Crystal; Symmetry; Functional; States at the Fermi level [per eV per atom]
Ir3Ho5; P4/ncc, #130; r2SCAN meta-GGA; 0.58
In2HgMg3Gd3; P-62m, #189; r2SCAN meta-GGA; 0.41
PdIrLaGe2; P4/nmm, #129; r2SCAN meta-GGA; 0.53
PtY2Si3; Imm2, #44; r2SCAN meta-GGA; 0.40